Computed values

[transition-state theory on rev-vdW-DF2//r²SCAN+rVV10] amorphous HfO2 surface with an OH density of 6.7 nm⁻², trimethylgallium adsorbed on a full inhibitor layer of butanethiol (bound by BuSH + OH* → C4H9S* + H2O; 3.3 per nm²), less one molecule per cell,, in-plane cell area 1.19 nm² (remark: not checked against measurements; one patch of a glass that a learned potential made; with estimated vibrations): activation energy of non-dissociative desorption at 250 °C (Arrhenius) = 0.80 eV, log10 of the molecular desorption rate constant in s⁻¹ at 150 °C = 9.6, log10 of the molecular desorption rate constant in s⁻¹ at 250 °C = 11.4, log10 of the molecular desorption rate constant in s⁻¹ at 350 °C = 12.7